Computed values

We ran DFT-r2SCAN on Y2Co2NiB6 in Cmmm and found that its smallest boron–boron separation d_min is 1.73 Å, its Co–B nearest-neighbor distance is 2.14 Å, its Ni–B nearest-neighbor distance is 2.19 Å and its Y–B nearest-neighbor distance is 2.72 Å.

When VRu in Pmma is calculated with DFT-r2SCAN, the V–Ru nearest-neighbor distance is 2.49 Å and the smallest vanadium–vanadium separation d_min is 2.50 Å.

When La2SbO in P4/nmm is calculated with r2SCAN+rVV10, the volume-normalized absorption cross section of a small nanosphere in water (400–700 nm) is 9.1 μm²/μm³ and the volume-normalized absorption cross section of a small nanosphere in water (700–1350 nm) is 12 μm²/μm³.

When Pd7Ga in Fm-3m is calculated with DFT-r2SCAN, the shear modulus is 45.4 GPa, the Young's modulus is 126 GPa, the lateral contraction ratio ν is 0.39, the crystallographic density D_x is 11.5 g cm⁻³, the K is 183 GPa and the universal elastic anisotropy index is 1.2.

We ran DFT-r2SCAN on FeIr4CuGa2 in P4/mmm and found that its Fe 3d projected DOS at the Fermi level (states/eV per Fe atom) is 0.34, its Ir 5d projected DOS at the Fermi level (states/eV per Ir atom) is 0.47, its Cu 3d projected DOS at the Fermi level (states/eV per Cu atom) is 0.39, its Ga 4s projected DOS at the Fermi level (states/eV per Ga atom) is 0.016 and its Ga 4p projected DOS at the Fermi level (states/eV per Ga atom) is 0.10.

We ran r2SCAN+rVV10 on La8Sb3Te4S in R-3m and found that its S 3p projected DOS at the Fermi level (states/eV per S atom) is 0.031.

When AgInSn2Br6 in R3 is calculated with r2SCAN+rVV10, the convex hull distance ΔE_hull is 101 meV/atom, the crystal binding energy relative to isolated atoms is 2.84 eV per atom, the crystallographic density D_x is 4.72 g cm⁻³ and the SOC-corrected formation energy is -0.667 eV per atom.

We ran DFT-r2SCAN on Fe4AlGe in Pmc21 and found that its μ_0M is 1.53 T and its Fermi-level spin polarization is -30 %.

When Ra3ThS7 in Imm2 is calculated with r2SCAN+rVV10, the CBM effective mass is 0.61 m0.

We ran DFT-r2SCAN on Ca3MgIn12 in P4/mmm and found that its calculated VBM–CBM gap is 0.00 eV.

We ran DFT-r2SCAN on Y6Ge2TeS3 in C2/m and found that its imaginary part of the interband dielectric function at 3 eV is 7.4 and its imaginary part of the interband dielectric function at 5 eV is 7.1.

When TiAuGa in Cmcm is calculated with DFT-HSE06, the max. abs. magnetic moment per Ti atom (within atomic spheres) is 0.39 Bohr magnetons.

When C20H18I4N4O2 in P-1 is calculated with r2SCAN+rVV10, the ⟨q_Bader⟩(C) is 0.26 e, the ⟨q_Bader⟩(H) is 0.10 e, the ⟨q_Bader⟩(O) is -1.26 e, the ⟨q_Bader⟩(N) is -1.33 e and the ⟨q_Bader⟩(I) is 0.23 e.

When La6Au5Ga in Immm is calculated with DFT-r2SCAN, the density of states at the Fermi level is 0.70 per eV per atom.

When Fe3Pt12Zn in P4/mmm is calculated with DFT-r2SCAN, the Fe 3d projected DOS at the Fermi level (states/eV per Fe atom) is 0.44, the Pt 5d projected DOS at the Fermi level (states/eV per Pt atom) is 0.78 and the Zn 3d projected DOS at the Fermi level (states/eV per Zn atom) is 0.009.

We ran DFT-r2SCAN on CaRh3GaGe in P-6m2 and found that its hyperbolic spectral bandwidth Δ(ħω) is 0.00 eV and its mean imaginary part of the interband dielectric function from 800 to 2500 nm is 27.

When Sc6Ni2Rh in Immm is calculated with DFT-r2SCAN, the interstitial electron count per f.u. is 0.50.

We ran DFT-r2SCAN on V4WMo3 in Pmmm and found that its mean atoms-in-molecules (AIM) basin volume for V is 10.6 Å^3, its mean atoms-in-molecules (AIM) basin volume for W is 19.1 Å^3 and its mean atoms-in-molecules (AIM) basin volume for Mo is 17.7 Å^3.

When CoSO4 in F-43m is calculated with r2SCAN+U shifted to the HSE06 gap, the refractive index n (λ → ∞) is 1.43, the high-frequency relative permittivity is 2.04, the real part of the complex refractive index at 589 nm is 1.44, the Abbe number V_d is 50, the direct-transition absorption onset at α = 1 × 10⁴ cm⁻¹ is 4.93 eV and the calculated onset energy in excess of the band gap E_g is 0.14 eV.

When Sr2LaCu4O8 in Cmmm is calculated with DFT-r2SCAN, the worst-axis resistivity scaling figure of merit ρ_0 × λ is 499 ×10⁻¹⁶ Ω m².

We ran r2SCAN+rVV10 on CsPtO2 in Cmcm and found that its Pt–O nearest-neighbor distance is 1.96 Å and its Cs–O nearest-neighbor distance is 2.98 Å.

When Nb3Ru2Ir in Cmmm is calculated with DFT-r2SCAN, the formation enthalpy is -0.31 eV per atom.

We ran DFT-r2SCAN on HfZrRu2 in Fm-3m (remark: metallic, and in good metals electrons carry most of the heat) and found that its electronic part of the thermal conductivity at room temperature derived from the electrical resistivity via the W–F law is 110 W/m·K, its bulk/shear modulus ratio is 2.03, its longitudinal wave velocity is 5.39 km s⁻¹, its transverse wave speed c_T is 2.94 km s⁻¹, its mean sound speed is 3.28 km s⁻¹, its θ_Debye is 379 K and its amorphous limit of the lattice thermal conductivity is 0.95 W/m·K.

When Zn4B6O12Se in I-43m is calculated with DFT-r2SCAN, the Zn 3d orbital occupancy per atom is 10, the occupied Zn 3d band centre relative to the VBM is -4.30 eV, the B 2p orbital occupancy per atom is 1.1, the occupied B 2p band centre relative to the VBM is -5.99 eV, the O 2p orbital occupancy per atom is 5.0 and the occupied O 2p band centre relative to the VBM is -3.49 eV.

When W2MnB2 in Immm is calculated with DFT-r2SCAN, the main component V_zz of the EFG tensor at W is -1.84 ×10²¹ V/m², the tungsten electric field gradient (EFG) asymmetry parameter is 0.46, the main component V_zz of the EFG tensor at Mn is -1.54 ×10²¹ V/m², the manganese electric field gradient (EFG) asymmetry parameter is 0.94, the absolute value of eQV_zz/h at the manganese nucleus is 12.3 MHz and the highest zero-field quadrupole resonance frequency of the Mn nuclei is 3.29 MHz.

When C22H28MnN6O10S2 in P-1 is calculated with DFT-HSE06, the calculated VBM–CBM gap is 2.69 eV.

When Ba2Sn(OH)8 in P21/c is calculated with r2SCAN shifted to the HSE06 gap, the refractive index n (λ → ∞) is 1.65, the high-frequency relative permittivity is 2.73, the real part of the complex refractive index at 589 nm is 1.67, the long-wavelength Δn is 0.014, the Δn at 589 nm is 0.014 and the Abbe number V_d is 58.

We ran DFT-r2SCAN on Bi3Al5S12 in Ia-3d and found that its CBM effective mass is 2.00 m0.

When C16H16O2S in P-1 is calculated with r2SCAN+rVV10, the shear modulus is 6.9 GPa, the Young's modulus is 17.6 GPa, the lateral contraction ratio ν is 0.28, the crystallographic density D_x is 1.41 g cm⁻³, the K is 13.0 GPa and the universal elastic anisotropy index is 2.1.

We ran r2SCAN+U on ZnCoFe4O8 in R3m and found that its electron effective mass in the ab plane is 2.2 m0 and its c-axis electron effective mass is 12 m0.

When CsMg2Hg2As3 in P-4m2 is calculated with r2SCAN+rVV10, the formation enthalpy is -0.47 eV per atom.

When ScPt2Si3 in C2/m is calculated with DFT-r2SCAN, the cell volume per atom is 15.9 Å³ per atom.